Calculated properties

## Hf5C2N3 (#166)
LAK results
theoretical bandgap: 0.0 eV